- Sn3Ge5 in P-43m: vdW-DF-cx average volume per atom 27.8 Å³/atom
- IrAgCu2 in P4/mmm, at 2.5 GPa: r2SCAN+SOC average volume per atom 13.5 Å³/atom
- V₂MoCu intermetallic in P4/mmm: PBEsol average volume per atom 13.2 Å³/atom
- GeCu₂O₄ in Fddd, (110) biaxial strain, ε = -1%: HSE06 average volume per atom 10.8 Å³/atom
- Mg₃Ir₂RhSn₃ intermetallic in P6̄2m: vdW-DF-cx average volume per atom 18.1 Å³/atom
- barium magnesium zinc sulfide (Ba₆MgZnS₈) in R32: MACE-MPA-0 (machine-learned potential) average volume per atom 30.3 Å³/atom
- Ta₆MoW₃ intermetallic in Amm2: SG4 average volume per atom 16.8 Å³/atom
- TaMoRuPt in Ama2: PBEsol average volume per atom 15.3 Å³/atom
- MgV₂S₅O in Cm: LDA average volume per atom 18.2 Å³/atom
- GaAl4N5 in R3m, at 4 GPa: r2SCAN average volume per atom 10.4 Å³/atom
- W₂Al intermetallic in P3̄m1: HISS+SOC average volume per atom 15.3 Å³/atom
- BaCaMgTe3 in Cmcm: vdW-DF3-opt2 average volume per atom 33.7 Å³/atom